Sc2Ti [C2/m] by r²SCAN -> mean atomic volume 22.4 Å3/atom